Relaxed structures from a DFT study of these cases:
- interstitial C in RuO2 (P42/mnm)
- a neutral O vacancy in RuO2 (P42/mnm)
- C trapped at a vacancy of O in RuO2 (P42/mnm)
- a neutral Ru vacancy in RuO2 (P42/mnm)
- C trapped at a vacancy of Ru in RuO2 (P42/mnm)
- C migration by the interstitial mechanism in RuO2 (P42/mnm)

They can include metastable forms, forms that only their symmetry keeps from distorting, and reference structures, such as a clean host or a free molecule. Many lattices were held, and may come from another functional. Learned potentials proposed many of the starting structures, and made any amorphous part.

A supercell (1 C, 95 O and 48 Ru atoms), relaxed in r2SCAN:
144
Lattice="8.9758 8.9758 0 -8.9758 8.9758 0 0 8.9758 9.3422" pbc="T T T"
Ru -0.017 4.506 0
Ru 4.553 4.553 -0.001
O -3.121 5.857 -0.001
O 1.363 5.871 0
O 5.882 5.885 -0.001
O -1.367 7.608 -0.001
O 3.113 7.608 0
Ru -4.47 8.96 -0.001
Ru 0.004 8.979 -0.001
Ru 4.484 8.974 -0.001
O -3.106 10.341 -0.001
O 1.372 10.35 0
O -1.366 12.088 -0.001
O 3.116 12.091 -0.001
O -5.757 12.193 0
Ru -0.003 13.462 -0.001
Ru -6.71 11.242 1.388
O 0.87 3.642 1.523
O -5.337 9.844 1.523
O -0.882 5.367 1.564
O 3.634 5.388 1.56
Ru -2.244 6.733 1.557
Ru 2.241 6.739 1.559
O -3.607 8.096 1.563
O 0.875 8.109 1.563
O 5.355 8.104 1.565
O -0.869 9.849 1.563
O 3.611 9.848 1.558
O 8.068 9.838 1.562
Ru -2.237 11.217 1.558
Ru 2.243 11.22 1.565
Ru 6.723 11.216 1.557
O -3.587 12.611 1.56
O 0.872 12.589 1.558
O 5.357 12.59 1.559
O -0.875 14.33 1.565
O 3.611 14.332 1.559
Ru -2.248 15.706 1.573
Ru 2.239 15.699 1.556
O 0.862 17.046 1.561
O 1.386 19.339 3.043
Ru 0.003 4.485 3.104
O 1.371 5.863 3.113
O -1.37 7.604 3.113
O 3.113 7.61 3.12
Ru -4.49 8.978 3.103
Ru 0.003 8.98 3.123
Ru 4.481 8.978 3.12
O -3.115 10.348 3.113
O 5.848 10.349 3.118
O 1.373 10.352 3.131
O -5.864 12.085 3.118
O -1.365 12.087 3.12
O 3.11 12.086 3.131
O 7.603 12.092 3.108
Ru -4.499 13.452 3.108
Ru 0 13.458 3.12
Ru 4.484 13.46 3.119
O -3.132 14.823 3.133
O 1.37 14.827 3.118
O 5.858 14.835 3.112
O -1.362 16.589 3.128
O 3.116 16.577 3.108
Ru 0.012 17.963 3.094
Ru -6.734 11.216 4.631
O -0.872 5.355 4.661
Ru -2.243 6.733 4.668
Ru 2.242 6.733 4.673
O -3.62 8.105 4.661
O 0.882 8.116 4.683
O -5.368 9.846 4.658
O 3.607 9.848 4.683
O -0.861 9.857 4.683
Ru -2.244 11.219 4.673
Ru 2.241 11.218 4.71
Ru 6.732 11.218 4.668
O -8.103 12.585 4.658
O -3.619 12.585 4.667
O 0.872 12.586 4.683
O 5.357 12.585 4.674
O -5.369 14.331 4.666
O -0.873 14.332 4.68
O 3.607 14.331 4.674
Ru -2.244 15.709 4.673
Ru 2.242 15.708 4.667
O -3.62 17.082 4.68
O 0.882 17.092 4.658
O -0.861 18.833 4.658
O -1.362 7.613 6.213
Ru 0.011 8.988 6.247
O -3.128 10.349 6.222
O -5.865 12.085 6.21
O -1.373 12.092 6.233
O 3.111 12.086 6.223
Ru -4.492 13.46 6.222
Ru 0.003 13.463 6.237
Ru 4.476 13.452 6.233
O -7.605 14.826 6.222
O -3.119 14.835 6.229
O 1.371 14.839 6.228
O 5.844 14.822 6.208
O -5.86 16.578 6.232
O -1.371 16.58 6.228
O 3.113 16.585 6.221
Ru -4.491 17.955 6.237
Ru 0.004 17.955 6.218
Ru 4.481 17.953 6.221
O -3.115 19.324 6.228
O 1.374 19.327 6.211
O -1.365 21.063 6.221
Ru 0.001 22.432 6.221
O 1.386 10.364 6.298
O -0.909 9.838 7.779
Ru -2.253 11.217 7.783
O -3.618 12.59 7.781
O 0.869 12.619 7.818
O -5.365 14.332 7.781
O -0.881 14.344 7.777
O 3.633 14.363 7.781
Ru -6.736 15.699 7.783
Ru -2.244 15.709 7.784
Ru 2.241 15.714 7.783
Ru 6.728 15.705 7.767
O -8.113 17.045 7.779
O -3.608 17.073 7.777
O 0.875 17.084 7.779
O 5.355 17.079 7.776
O -5.336 18.82 7.818
O -0.869 18.825 7.778
O 3.61 18.823 7.783
Ru -2.237 20.193 7.783
Ru 2.243 20.195 7.776
O -3.587 21.587 7.781
O 0.872 21.564 7.783
O -0.875 23.305 7.775
Ru 2.265 11.241 7.955
Ru 0 8.978 9.341
C 1.285 10.264 9.34
O -1.374 12.093 9.341
O 7.535 16.51 9.341
O -5.857 16.576 9.341
O 5.848 19.324 9.341
Ru 4.485 22.437 9.341
O 1.369 23.803 9.341

A supercell (1 C, 96 O and 47 Ru atoms), relaxed in r2SCAN:
144
Lattice="8.9758 8.9758 0 -8.9758 8.9758 0 0 8.9758 9.3422" pbc="T T T"
O -1.387 3.129 0
O 3.1 3.101 0
Ru -4.462 4.482 0
Ru 0 4.489 0
Ru 4.467 4.477 0
O -3.098 5.861 0
O 1.363 5.859 0
O 5.838 5.852 0
O -5.729 7.529 0
O 7.466 7.523 0.001
O -1.36 7.604 0
O 3.1 7.596 0
Ru -4.453 8.981 0
Ru 0 8.983 0
Ru 4.462 8.962 0
O 5.834 10.348 0
O -3.111 10.35 0
O 1.372 10.352 0
O -1.37 12.084 0
O 3.134 12.087 0
Ru -0.012 13.444 0
O 1.411 14.753 0
O 0.952 17.244 1.142
Ru 6.726 11.211 1.549
Ru 2.322 15.63 1.514
Ru -2.242 15.714 1.545
O 0.866 3.599 1.56
O -0.865 5.363 1.558
O 3.595 5.358 1.554
Ru -2.228 6.736 1.567
Ru 2.227 6.733 1.565
O -3.588 8.113 1.564
O 0.866 8.113 1.571
O 5.34 8.105 1.563
O -5.357 9.845 1.551
O -0.871 9.846 1.569
O 3.598 9.836 1.556
Ru -6.722 11.223 1.588
Ru -2.24 11.214 1.563
Ru 2.25 11.223 1.556
O -3.621 12.584 1.551
O 0.869 12.579 1.558
O 5.378 12.593 1.585
O -0.877 14.322 1.55
O 3.648 14.303 1.578
O 8.02 9.959 1.743
Ru -0.001 4.488 3.12
O 1.359 5.864 3.132
O -1.359 7.6 3.133
O 3.102 7.601 3.131
Ru -4.487 8.967 3.112
Ru 0.005 8.98 3.141
Ru 4.47 8.965 3.117
O -3.113 10.341 3.123
O 1.374 10.352 3.115
O 5.805 10.372 3.121
O -5.855 12.1 3.105
O -1.368 12.081 3.126
O 3.129 12.097 3.111
O 7.568 12.136 3.127
Ru -4.495 13.469 3.102
Ru -0.001 13.46 3.107
Ru 4.503 13.471 3.135
O -3.134 14.819 3.096
O 1.362 14.854 3.074
O 5.878 14.851 3.138
O -1.337 16.594 3.066
O 3.111 16.569 3.081
Ru -0.023 18.033 3.053
O 1.389 19.347 3.127
O -3.62 12.591 4.649
Ru -2.223 15.715 4.636
Ru 2.226 15.715 4.648
O 0.871 17.107 4.618
O -0.872 18.819 4.633
O -0.864 5.367 4.688
Ru 2.227 6.738 4.695
O 0.873 8.131 4.725
O -0.871 9.843 4.71
O 3.607 9.839 4.677
Ru -6.718 11.225 4.68
Ru -2.257 11.223 4.682
Ru 2.258 11.226 4.663
Ru 6.718 11.223 4.66
O -8.098 12.595 4.677
O 0.878 12.595 4.666
O 5.356 12.592 4.694
O -5.371 14.34 4.671
O -0.864 14.342 4.654
O 3.604 14.341 4.671
Ru 6.753 15.715 4.706
O -3.61 17.078 4.658
O 5.366 17.078 4.684
O 3.607 18.815 4.665
O -3.171 10.371 6.221
O 1.389 10.371 6.215
O -5.847 12.096 6.231
O -1.407 12.136 6.215
O 3.121 12.1 6.238
Ru -4.472 13.47 6.208
Ru -0.001 13.463 6.223
Ru 4.481 13.47 6.241
O 1.358 14.84 6.21
O 5.843 14.82 6.247
O -3.097 14.851 6.205
O -1.359 16.576 6.21
O 3.102 16.577 6.212
Ru -4.487 17.943 6.23
Ru 4.47 17.941 6.225
Ru 0.004 17.956 6.202
O -3.113 19.317 6.219
O 1.374 19.328 6.228
O -1.368 21.057 6.217
Ru -0.001 22.437 6.236
O -1.337 7.618 6.277
Ru -0.022 9.056 6.289
O -7.612 14.853 6.268
O -5.864 16.568 6.261
O -0.956 9.958 7.6
Ru -2.249 11.21 7.793
Ru 2.254 11.223 7.754
O -3.598 12.592 7.758
O 0.866 12.575 7.783
O -5.327 14.302 7.764
O -0.865 14.338 7.784
O 3.595 14.334 7.789
Ru -6.653 15.63 7.828
Ru -2.228 15.711 7.776
Ru 2.226 15.709 7.777
Ru 6.734 15.715 7.798
O -3.588 17.088 7.778
O 0.866 17.089 7.771
O 5.34 17.082 7.779
O -5.357 18.821 7.79
O -0.872 18.821 7.774
O 3.598 18.812 7.786
Ru -2.241 20.19 7.779
Ru 2.25 20.199 7.787
O -3.621 21.56 7.791
O 0.869 21.555 7.785
O -0.877 23.298 7.792
O -8.024 17.243 8.198
C -7.93 17.862 9.341
O -7.67 19.132 9.341
